Within r2SCAN-D4/SMD//B3LYP-D4, aqueous oxidation of an edge SiHF-Si linkage in an H-terminated 10-atom Si cluster that represents the (100) surface, by H2O2 in the presence of HCl (3 additional explicit water molecules, 1 M preassociated etchant, single-step oxidation) (remark: this method missed its lab check) is found to have a reactant-complex free energy at 25 °C, referenced to the free reactants of 29.2 kJ/mol, a ΔG‡ (separated-reactant reference), 3 Si-O bonds form while Si-Si and O-O break and 2 H transfer, 25 °C of 55.5 kJ/mol and a ΔG(separated reactants → product complex) at 25 °C of -470.7 kJ/mol.
the cleavage of the Ga–Sb bond by HBr in water for the Ga(OH)2(H2O)-SbH2 cluster model of GaSb (with 3 extra waters treated explicitly, 1 mol L⁻¹ preassembled etchant, metal first coordinates the incoming group) was studied in ωB97M-V/SMD//B3LYP-D4 (remark: this method missed its lab check; includes the metal's uptake of water; the metal may hold too few waters), where its reactant-complex free energy at 25 °C, referenced to the free reactants equals -33.4 kJ/mol, its free energy of the Ga–Br bond-forming transition state TS1 relative to the isolated reactants at 25 °C equals -15.3 kJ/mol, its ΔG(INT1) at 25 °C relative to separated reactants (scissile bond intact, incoming non-water ligand coordinated to the metal) equals -47.9 kJ/mol, its relative Gibbs energy of TS2 (hydrogen transfer, 25 °C, separated reactants as zero) equals 59.2 kJ/mol, its G(INT2) − G(separated reactants) at 25 °C (bond intact, new non-aqua ligand on the metal) equals 19.4 kJ/mol and its Gibbs free energy of TS3 (Ga-Sb bond cleavage) relative to the separated reactants at 25 °C equals 27.3 kJ/mol.
the aqueous-phase reaction of H3PO4, aided by H3O⁺, with the silicon nitride model compound Si(NH2)3-NH2 to break the Si–N bond (with 3 extra water molecules treated explicitly, 1 mol L⁻¹ preassembled etchant, via an associative pathway) was studied in r2SCAN-D4/SMD//B3LYP-D4 (remark: this method missed its lab check), where its reactant-complex free energy at 25 °C, referenced to the free reactants equals -52.3 kJ/mol, its free energy of the Si–O bond-forming transition state TS1 relative to the isolated reactants at 25 °C equals -37.9 kJ/mol, its Gibbs free energy of the first intermediate (adduct) relative to the separated reactants at 25 °C equals -68.9 kJ/mol and its ΔG(separated reactants → TS2) at 25 °C with 4 H transfers in TS2 equals -63.5 kJ/mol.
the aqueous cleavage of the Ti-N bond of Ti(OOH)(OH)2-NHTi(OH)3 (a cluster model of titanium nitride in peroxide) by H3PO4 (3 additional explicit waters, etchant concentration 1 mol/L, via initial coordination of the entering group to the metal) was studied in PBE0-D3(BJ)/SMD//B3LYP-D4 (remark: this method missed its lab check; includes the metal's uptake of water; the metal may hold too few waters; forms with a further bridge, which can be much lower, were left out), where its reactant-complex free energy at 25 °C, referenced to the free reactants equals -30.2 kJ/mol, its free energy of the Ti–O bond-forming transition state TS1 relative to the isolated reactants at 25 °C equals 4.1 kJ/mol, its ΔG of the intermediate vs. separated reactants (bond intact, new ligand other than H2O on the metal, 25 °C) equals -43.5 kJ/mol, its ΔG(separated reactants → TS2) for Ti–N bond cleavage with transfer of hydrogen at 25 °C equals -17.1 kJ/mol and its ΔG(separated reactants → product complex) at 25 °C equals -119.9 kJ/mol.
Within ωB97M-V/C-PCM//B3LYP-D4, hydrolysis of the W–O bond in the WO3 cluster model WO2(OH)-OWO2OH by H2O in aqueous solution (neat H₂O, hydrolytic route, 4 added explicit H₂O) (remark: this method missed its lab check; includes the metal's uptake of water; the metal may hold too few waters; forms with a further bridge, which can be much lower, were left out) is found to have a reactant-complex free energy at 25 °C, referenced to the free reactants of -88.2 kJ/mol, an activation free energy ΔG‡ for breaking the W-O bond at 25 °C (referenced to infinitely separated reactants) of -42.5 kJ/mol and a ΔG(separated reactants → product complex) at 25 °C of -63.9 kJ/mol.
P–O bond cleavage in PO(OH)2-OPO(OH)2 (a cluster model of phosphosilicate glass) by HF2⁻ in aqueous solution (3 additional explicit water molecules, 1 M etchant, associative mechanism) was studied in ωB97M-V/C-PCM//B3LYP-D4 (remark: this method missed its lab check), where its reactant-complex free energy at 25 °C, referenced to the free reactants equals -51.3 kJ/mol and its Gibbs free energy of the first intermediate (adduct) relative to the separated reactants at 25 °C equals 7.8 kJ/mol.
Within DLPNO-CCSD(T)/CBS//B3LYP-D4 plus ωB97M-V/SMD solvation, water-induced Si–H scission in SiH(OH)2-H under aqueous conditions (model with 3 extra explicit waters, reacting associatively in pure water) (remark: this method missed its lab check) is found to have a reactant-complex free energy at 25 °C, referenced to the free reactants of 14.0 kJ/mol, a free energy of the adduct intermediate relative to the isolated reactants at 25 °C of 89.4 kJ/mol, a ΔG(TS2, Si–H cleavage + H transfer) vs. separated reactants at 25 °C of 111.7 kJ/mol and a ΔG(separated reactants → product complex) at 25 °C of -78.4 kJ/mol.
Within ωB97M-V/C-PCM//B3LYP-D4, the Ge wet-etch step modeled by Ge-Ge cleavage of the Ge(OH)F2-GeH3 cluster with F⁻(aq) (3 additional explicit water molecules, 1 M etchant, associative mechanism) (remark: this method missed its lab check) is found to have a reactant-complex free energy at 25 °C, referenced to the free reactants of 20.2 kJ/mol, a Gibbs energy of the first transition state relative to the separated reactants (Ge-F forms and Ge-O forms, 25 °C) of 79.7 kJ/mol, a Gibbs free energy of the first intermediate (adduct) relative to the separated reactants at 25 °C of 13.3 kJ/mol, a Gibbs energy change from the separated reactants to transition state 2 (Ge–Ge bond scission) at 25 °C of 121.5 kJ/mol, a G(INT2) − G(separated reactants) at 25 °C (bond broken, new group on the center) of 98.6 kJ/mol and a free energy of the third transition state (2 hydrogen transfers) relative to the isolated reactants at 25 °C of 103.4 kJ/mol.
Within ωB97M-V/SMD//B3LYP-D4, the aqueous cleavage of the Si-O bond of Si(OSiH3)(OH)2-OH (a cluster model of SiO2) by two HF (3 further explicit waters, etchant at 1 mol/L, its parts already together, associative path) (remark: this method missed its lab check) is found to have a reactant-complex free energy at 25 °C, referenced to the free reactants of 24.6 kJ/mol, a relative Gibbs energy of TS1 (Si-F bond forming and H transfer, 25 °C, separated reactants taken as zero) of 57.1 kJ/mol, a Gibbs free energy of the first intermediate (adduct) relative to the separated reactants at 25 °C of 40.2 kJ/mol, a ΔG(separated reactants → TS2) at 25 °C with 3 H transfers in TS2 of 44.3 kJ/mol, a ΔG of the second intermediate vs. separated reactants (adduct, 25 °C) of 17.6 kJ/mol and a Gibbs energy of the third reaction intermediate (adduct) minus the summed Gibbs energies of the individual reactants at 25 °C of 22.6 kJ/mol.
the aqueous-phase scission of the Si-O linkage by OH⁻ in the Si(CH3)(OH)2-OSiH3 cluster representing an organosilicate low-κ dielectric (1 additional explicit water molecule(s), etchant 1 mol/L, associative pathway) was studied in ωB97M-V/SMD//B3LYP-D4 (remark: this method missed its lab check; with so few waters the separated reactants lie too high, so the etchant seems too reactive), where its reactant-complex free energy at 25 °C, referenced to the free reactants equals -24.1 kJ/mol, its relative Gibbs energy of TS1 (Si-O bond forming and H transfer, 25 °C, separated reactants taken as zero) equals 28.7 kJ/mol, its free energy of the adduct intermediate relative to the isolated reactants at 25 °C equals 1.1 kJ/mol, its free energy of the second transition state (Si–O bond breaking) relative to the isolated reactants at 25 °C equals 6.0 kJ/mol and its ΔG(separated reactants → product complex) at 25 °C equals -26.6 kJ/mol.
Within PBE0-D3(BJ)/SMD//B3LYP-D4, the cleavage of the Ti–O bond by H3PO4 in water for the Ti(OH)2F-OTi(OH)3 cluster model of TiO2 (3 additional explicit waters, etchant concentration 1 mol/L, via initial coordination of the entering group to the metal) (remark: this method missed its lab check; includes the metal's uptake of water; the metal may hold too few waters; forms with a further bridge, which can be much lower, were left out) is found to have a reactant-complex free energy at 25 °C, referenced to the free reactants of -21.8 kJ/mol, a free energy of the Ti–O bond-forming transition state TS1 relative to the isolated reactants at 25 °C of 1.0 kJ/mol, a ΔG(INT1) at 25 °C relative to separated reactants (scissile bond intact, incoming non-water ligand coordinated to the metal) of -38.3 kJ/mol, a ΔG(separated reactants → TS2) at 25 °C with 2 H transfers in TS2 of -4.4 kJ/mol, a G(INT2) − G(separated reactants) at 25 °C (bond intact, new non-aqua ligand on the metal) of -26.6 kJ/mol and a ΔG(separated reactants → product complex) at 25 °C of -3.9 kJ/mol.
the aqueous-phase reaction Si(CF3)(OH)2-OSiH3 + HF + H3O⁺ breaking the Si-O bond (cluster model of a low-k film or silane monolayer) (with 3 extra water molecules treated explicitly, 1 mol L⁻¹ preassembled etchant, via an associative pathway) was studied in ωB97M-V/SMD//B3LYP-D4 (remark: this method missed its lab check), where its reactant-complex free energy at 25 °C, referenced to the free reactants equals 23.1 kJ/mol, its relative Gibbs energy of TS1 (Si-F bond forming and H transfer, 25 °C, separated reactants taken as zero) equals 37.5 kJ/mol, its Gibbs free energy of the first intermediate (adduct) relative to the separated reactants at 25 °C equals 19.5 kJ/mol, its ΔG of the second intermediate vs. separated reactants (adduct, 25 °C) equals 27.7 kJ/mol, its Gibbs free energy of TS3 (Si-O bond cleavage) relative to the separated reactants at 25 °C equals 28.3 kJ/mol and its ΔG(separated reactants → product complex) at 25 °C equals 17.0 kJ/mol.
Within ωB97M-V/SMD//B3LYP-D4, the aqueous oxidation of the Ge-Ge bond of Ge(OGeH3)3-GeH3 (a cluster model of germanium under its native oxide) by HO2⁻ (1 M etchant, +3 explicit H2O, multi-step oxidation) (remark: this method missed its lab check) is found to have a reactant-complex free energy at 25 °C, referenced to the free reactants of 14.7 kJ/mol, a free energy of the Ge–O bond-forming transition state TS1 relative to the isolated reactants at 25 °C of 23.0 kJ/mol, a free energy of the adduct intermediate relative to the isolated reactants at 25 °C of 5.9 kJ/mol and a ΔG(separated reactants → product complex) at 25 °C of -358.5 kJ/mol.
Within ωB97M-V/SMD//B3LYP-D4, the cleavage of the Ti–O bond by aqueous F⁻ in the Ti(OH)3-OTi(OH)3 cluster model of TiO2 (4 additional explicit waters, etchant concentration 1 mol/L, via initial coordination of the entering group to the metal) (remark: this method missed its lab check; includes the metal's uptake of water; the metal may hold too few waters; forms with a further bridge, which can be much lower, were left out) is found to have a reactant-complex free energy at 25 °C, referenced to the free reactants of 5.8 kJ/mol, a free energy of the Ti–F bond-forming transition state TS1 relative to the isolated reactants at 25 °C of 6.7 kJ/mol, a ΔG of the intermediate vs. separated reactants (bond intact, new ligand other than H2O on the metal, 25 °C) of -22.9 kJ/mol, a free energy of the second transition state (Ti–O bond breaking) relative to the isolated reactants at 25 °C of 14.4 kJ/mol and a ΔG(separated reactants → product complex) at 25 °C of 1.3 kJ/mol.
the aqueous cleavage of the Ge-O bond of Ge(OH)3-OSiH3 (a cluster model of SiGe's oxide) by H3PO4 (no further explicit waters, etchant at 1 mol/L, associative path) was studied in ωB97M-V/C-PCM//B3LYP-D4 (remark: this method missed its lab check), where its reactant-complex free energy at 25 °C, referenced to the free reactants equals 25.6 kJ/mol, its relative Gibbs energy of TS1 (Ge-O bond forming and H transfer, 25 °C, separated reactants taken as zero) equals 33.0 kJ/mol, its free energy of the adduct intermediate relative to the isolated reactants at 25 °C equals 29.2 kJ/mol, its free energy of the second transition state (Ge–O bond breaking) relative to the isolated reactants at 25 °C equals 36.7 kJ/mol and its ΔG(separated reactants → product complex) at 25 °C equals 29.8 kJ/mol.
the aqueous cleavage of the Si-C bond of Si(OH)2-CH2 in the ring Si(OH)2CH2(SiH2CH2) (a cluster model of SiC or SiCO) by HF2⁻ (3 additional explicit water molecules, 1 M etchant, associative mechanism) was studied in ωB97M-V/SMD//B3LYP-D4 (remark: this method missed its lab check), where its reactant-complex free energy at 25 °C, referenced to the free reactants equals 16.3 kJ/mol, its free energy of the Si–F bond-forming transition state TS1 relative to the isolated reactants at 25 °C equals 57.0 kJ/mol, its free energy of the adduct intermediate relative to the isolated reactants at 25 °C equals 51.6 kJ/mol, its G_rel of TS2 (Si–C scission + 2 H transfers, 25 °C, zero at isolated reactants) equals 75.8 kJ/mol and its ΔG(separated reactants → product complex) at 25 °C equals -159.3 kJ/mol.
the aqueous cleavage of the Ge-F bond of Ge(OH)3-F by HF (3 further explicit waters, etchant at 1 mol/L, associative path) was studied in PBE0-D3(BJ)/SMD//B3LYP-D4 (remark: this method missed its lab check), where its reactant-complex free energy at 25 °C, referenced to the free reactants equals 13.7 kJ/mol, its relative Gibbs energy of TS1 (Ge-F bond forming and H transfer, 25 °C, separated reactants taken as zero) equals 25.4 kJ/mol, its free energy of the adduct intermediate relative to the isolated reactants at 25 °C equals 3.2 kJ/mol, its ΔG(separated reactants → TS2) for Ge–F bond cleavage with transfer of hydrogen at 25 °C equals 26.4 kJ/mol and its ΔG(separated reactants → product complex) at 25 °C equals 13.5 kJ/mol.
Within LC-ωPBE-D3(BJ)/SMD//B3LYP-D4, the aqueous cleavage of the Ge-O bond of Ge(OGeH3)(OH)2-OGeH3 (a cluster model of GeO2) by HF with H3O⁺ (3 further explicit waters, etchant at 1 mol/L, its parts already together, associative path) (remark: this method missed its lab check) is found to have a reactant-complex free energy at 25 °C, referenced to the free reactants of 17.2 kJ/mol, a relative Gibbs energy of TS1 (Ge-F bond forming and H transfer, 25 °C, separated reactants taken as zero) of 35.8 kJ/mol, a Gibbs free energy of the first intermediate (adduct) relative to the separated reactants at 25 °C of 9.3 kJ/mol, a ΔG of the second intermediate vs. separated reactants (adduct, 25 °C) of 7.5 kJ/mol, a free energy of the second transition state (Ge–O bond breaking) relative to the isolated reactants at 25 °C of 17.7 kJ/mol and a ΔG(separated reactants → product complex) at 25 °C of 10.3 kJ/mol.
Within LC-ωPBE-D3(BJ)/SMD//B3LYP-D4, the aqueous-phase hydrolysis of the Si-C linkage by H3O⁺ in the Si(OH)3-CH3 cluster representing a low-κ organosilicate dielectric (1 further explicit water, etchant at 1 mol/L, dissociative path) (remark: this method missed its lab check; with so few waters the separated reactants lie too high, so the etchant seems too reactive) is found to have a reactant-complex free energy at 25 °C, referenced to the free reactants of 20.3 kJ/mol, a Gibbs energy of the first transition state relative to the separated reactants (Si-C breaks and H transfer, 25 °C) of 160.2 kJ/mol, a Gibbs energy of the first intermediate relative to the separated reactants (with the bond broken and nothing in its place, 25 °C) of 140.0 kJ/mol, a free energy of INT2 (bond broken, no replacement group bound) with respect to the isolated reactants at 25 °C of 146.9 kJ/mol and a ΔG(separated reactants → product complex) at 25 °C of -39.2 kJ/mol.
Within PBE0-D3(BJ)/SMD//B3LYP-D4, aqueous Si-N scission with the HF/H3O⁺ pair as the etchant (SiF3-NHCH3 cluster for SiCN) (with 3 extra water molecules treated explicitly, 1 mol L⁻¹ preassembled etchant, via an associative pathway) (remark: this method missed its lab check) is found to have a reactant-complex free energy at 25 °C, referenced to the free reactants of 35.2 kJ/mol, a Gibbs free energy of the first intermediate (adduct) relative to the separated reactants at 25 °C of -25.2 kJ/mol, a ΔG of the second intermediate vs. separated reactants (adduct, 25 °C) of -63.5 kJ/mol, a G(TS3, Si-N breaking + H transfer) − G(separated reactants) at 25 °C of 11.5 kJ/mol and a ΔG(separated reactants → product complex) at 25 °C of -105.7 kJ/mol.
the aqueous cleavage of the Si-N bond of SiCl(OH)2-NHSiH3 (a cluster model of nitride with leftover Cl) by H2PO4⁻ (3 additional explicit water molecules, 1 M etchant, associative mechanism) was studied in ωB97M-V/SMD//B3LYP-D4 (remark: this method missed its lab check), where its reactant-complex free energy at 25 °C, referenced to the free reactants equals 9.7 kJ/mol, its free energy of the Si–O bond-forming transition state TS1 relative to the isolated reactants at 25 °C equals 14.5 kJ/mol, its Gibbs free energy of the first intermediate (adduct) relative to the separated reactants at 25 °C equals -0.3 kJ/mol, its relative Gibbs energy of TS2 (hydrogen transfer, 25 °C, separated reactants as zero) equals 29.3 kJ/mol, its ΔG of the second intermediate vs. separated reactants (adduct, 25 °C) equals -11.2 kJ/mol and its Gibbs free energy of TS3 (Si-N bond cleavage) relative to the separated reactants at 25 °C equals 7.7 kJ/mol.
Within r2SCAN-D4/SMD//B3LYP-D4, the aqueous cleavage of the Sn-O bond of Sn(OH)3-OSn(OH)3 (a cluster model of SnO2) by oxalic acid (3 further explicit waters, etchant at 1 mol/L, a path on which the metal first binds the new group) (remark: this method missed its lab check; includes the metal's uptake of water; the metal may hold too few waters; forms with a further bridge, which can be much lower, were left out) is found to have a reactant-complex free energy at 25 °C, referenced to the free reactants of -90.7 kJ/mol, a free energy of the Sn–O bond-forming transition state TS1 relative to the isolated reactants at 25 °C of -91.8 kJ/mol, a ΔG(INT1) at 25 °C relative to separated reactants (scissile bond intact, incoming non-water ligand coordinated to the metal) of -119.0 kJ/mol, a Gibbs energy at 25 °C of the second transition state, where the tin–oxygen bond forms, referenced to infinitely separated reactants of -93.7 kJ/mol, a G(INT2) − G(separated reactants) at 25 °C (bond intact, new non-aqua ligand on the metal) of -165.3 kJ/mol and a ΔG(separated reactants → product complex) at 25 °C of -137.4 kJ/mol.
the cleavage of the Zr–O bond by HCl in water for the ZrF3-OZr(OH)3 cluster model of ZrO2 (with 3 extra waters treated explicitly, 1 mol L⁻¹ preassembled etchant, metal first coordinates the incoming group) was studied in PBE0-D3(BJ)/SMD//B3LYP-D4 (remark: this method missed its lab check; includes the metal's uptake of water; the metal may hold too few waters; forms with a further bridge, which can be much lower, were left out), where its reactant-complex free energy at 25 °C, referenced to the free reactants equals -87.7 kJ/mol.
Within LC-ωPBE-D3(BJ)/SMD//B3LYP-D4, the aqueous cleavage of the Sc-O bond of ScCl2(H2O)-OSc(OH)2(H2O) (a cluster model of Sc2O3) by F⁻ (3 further explicit waters, etchant at 1 mol/L, a path on which the metal first binds the new group) (remark: this method missed its lab check; includes the metal's uptake of water; the metal may hold too few waters; forms with a further bridge, which can be much lower, were left out) is found to have a reactant-complex free energy at 25 °C, referenced to the free reactants of -74.7 kJ/mol, a free energy of the Sc–F bond-forming transition state TS1 relative to the isolated reactants at 25 °C of -36.3 kJ/mol, a ΔG of the intermediate vs. separated reactants (bond intact, new ligand other than H2O on the metal, 25 °C) of -108.8 kJ/mol, a ΔG(separated reactants → TS2) for Sc–O bond cleavage with transfer of hydrogen at 25 °C of -60.3 kJ/mol and a ΔG(separated reactants → product complex) at 25 °C of -80.8 kJ/mol.
Within ωB97M-V/SMD//B3LYP-D4, the aqueous cleavage of the Si-O bond of Si(OSiH3)F2-OSiH3 (a cluster model of SiO2) by OH⁻ (4 further explicit waters, etchant at 1 mol/L, associative path) (remark: this method missed its lab check) is found to have a reactant-complex free energy at 25 °C, referenced to the free reactants of 29.1 kJ/mol, a relative Gibbs energy of TS1 (Si-O bond forming and H transfer, 25 °C, separated reactants taken as zero) of 33.0 kJ/mol, a free energy of the adduct intermediate relative to the isolated reactants at 25 °C of -54.4 kJ/mol, a free energy of the second transition state (Si–O bond breaking) relative to the isolated reactants at 25 °C of 13.1 kJ/mol and a ΔG(separated reactants → product complex) at 25 °C of -45.7 kJ/mol.
acid hydrolysis of the Si–N bond in the silicon nitride cluster model SiF3-NHSiH3 by H3O⁺ in aqueous solution (6 additional explicit water molecules, 1 M etchant, associative mechanism) was studied in r2SCAN-D4/SMD//B3LYP-D4 (remark: this method missed its lab check), where its reactant-complex free energy at 25 °C, referenced to the free reactants equals 28.8 kJ/mol, its free energy of the Si–O bond-forming transition state TS1 relative to the isolated reactants at 25 °C equals 33.0 kJ/mol, its Gibbs free energy of the first intermediate (adduct) relative to the separated reactants at 25 °C equals 13.3 kJ/mol, its relative Gibbs energy of TS2 (hydrogen transfer, 25 °C, separated reactants as zero) equals 14.0 kJ/mol, its ΔG of the second intermediate vs. separated reactants (adduct, 25 °C) equals 12.3 kJ/mol and its free energy of the H-transfer transition state TS3 relative to the isolated reactants at 25 °C equals 8.3 kJ/mol.
Within PBE0-D3(BJ)/SMD//B3LYP-D4, hydrolysis of the Ge–O bond in the GeO2 cluster model Ge(OH)3-OGe(OH)3 by H2O in aqueous solution (model with 4 extra explicit waters, reacting associatively in pure water) (remark: this method missed its lab check) is found to have a reactant-complex free energy at 25 °C, referenced to the free reactants of 4.3 kJ/mol, a Gibbs free energy of the first intermediate (adduct) relative to the separated reactants at 25 °C of 25.9 kJ/mol, a ΔG of the second intermediate vs. separated reactants (adduct, 25 °C) of 48.3 kJ/mol, a Gibbs energy of the third reaction intermediate (adduct) minus the summed Gibbs energies of the individual reactants at 25 °C of 32.9 kJ/mol and a ΔG(separated reactants → product complex) at 25 °C of 3.2 kJ/mol.
Within ωB97M-V/SMD//B3LYP-D4, breaking of the Si–N bond in the SiCN model compound Si(CH2SiH3)(OH)2-NHSiH3 by HF combined with H3PO4 under aqueous conditions (with 3 extra water molecules treated explicitly, 1 mol L⁻¹ preassembled etchant, via an associative pathway) (remark: this method missed its lab check) is found to have a reactant-complex free energy at 25 °C, referenced to the free reactants of 28.0 kJ/mol, a relative Gibbs energy of TS1 (Si-F bond forming and H transfer, 25 °C, separated reactants taken as zero) of 44.0 kJ/mol, a free energy of the adduct intermediate relative to the isolated reactants at 25 °C of -7.9 kJ/mol, a free energy of the second transition state (Si–N bond breaking) relative to the isolated reactants at 25 °C of -2.9 kJ/mol and a ΔG(separated reactants → product complex) at 25 °C of -54.9 kJ/mol.
Si-Si oxidation in SiHF2-SiH3 (Si cluster model) by aqueous H2O2 + NH3 (1 mol dm⁻³ preassociated etchant, 3 further water molecules treated explicitly, oxidation in more than one elementary step) was studied in LC-ωPBE-D3(BJ)/SMD//B3LYP-D4 (remark: this method missed its lab check), where its reactant-complex free energy at 25 °C, referenced to the free reactants equals 25.8 kJ/mol, its relative Gibbs energy of TS1 (Si-O bond forming and H transfer, 25 °C, separated reactants taken as zero) equals 29.6 kJ/mol, its free energy of the adduct intermediate relative to the isolated reactants at 25 °C equals -10.4 kJ/mol, its G_rel of TS2 (Si–O formation + Si–Si scission + O–O scission + H transfer, 25 °C, zero at isolated reactants) equals 38.6 kJ/mol and its ΔG(separated reactants → product complex) at 25 °C equals -556.7 kJ/mol.
Within r2SCAN-D4/SMD//B3LYP-D4, the aqueous cleavage of the Zn-O bond of Zn(OH)(H2O)2-OGa(OH)2(H2O) (a cluster model of an oxide of In, Ga, Zn or Sn, such as IGZO or ITO) by oxalic acid (3 further explicit waters, etchant at 1 mol/L, a path on which the metal first binds the new group) (remark: this method missed its lab check; includes the metal's uptake of water; the metal may hold too few waters; forms with a further bridge, which can be much lower, were left out) is found to have a reactant-complex free energy at 25 °C, referenced to the free reactants of -73.1 kJ/mol, a ΔG(INT1) at 25 °C relative to separated reactants (scissile bond intact, incoming non-water ligand coordinated to the metal) of -77.0 kJ/mol, a Gibbs energy at 25 °C of the second transition state, where the zinc–oxygen bond forms, referenced to infinitely separated reactants of -55.7 kJ/mol, a G(INT2) − G(separated reactants) at 25 °C (bond intact, new non-aqua ligand on the metal) of -76.4 kJ/mol and a Gibbs free energy of TS3 (Zn-O bond cleavage) relative to the separated reactants at 25 °C of -49.5 kJ/mol.
Within LC-ωPBE-D3(BJ)/SMD//B3LYP-D4, the aqueous cleavage of the Hf-O bond of Hf(OH)F2-OHf(OH)3 (a cluster model of HfO2) by F⁻ (3 further explicit waters, etchant at 1 mol/L, a path on which the metal first binds the new group) (remark: this method missed its lab check; includes the metal's uptake of water; the metal may hold too few waters; forms with a further bridge, which can be much lower, were left out) is found to have a reactant-complex free energy at 25 °C, referenced to the free reactants of -82.0 kJ/mol, a free energy of the Hf–F bond-forming transition state TS1 relative to the isolated reactants at 25 °C of -70.8 kJ/mol, a ΔG of the intermediate vs. separated reactants (bond intact, new ligand other than H2O on the metal, 25 °C) of -156.0 kJ/mol, a free energy of the second transition state (Hf–O bond breaking) relative to the isolated reactants at 25 °C of -81.0 kJ/mol and a ΔG(separated reactants → product complex) at 25 °C of -104.8 kJ/mol.
the aqueous oxidation of the Si-Si bond of SiH-Si at a corner of a ten-atom cage cut from silicon and capped with H, as on a (111) face (a cluster model of silicon) by H2SO5 (3 additional explicit water molecules, 1 M preassociated etchant, single-step oxidation) was studied in PBE0-D3(BJ)/SMD//B3LYP-D4 (remark: this method missed its lab check), where its reactant-complex free energy at 25 °C, referenced to the free reactants equals 28.0 kJ/mol, its ΔG‡ (separated-reactant reference), 2 Si-O bonds form while Si-Si and O-O break and 2 H transfer, 25 °C equals 124.9 kJ/mol and its ΔG(separated reactants → product complex) at 25 °C equals -417.0 kJ/mol.